C5H6BiCl4N (space group Cc, monoclinic) by r2SCAN with spin–orbit coupling -> valence spin splitting 0.00 meV, conduction spin splitting 24 meV, conduction spin splitting coefficient α 0.21 eV Å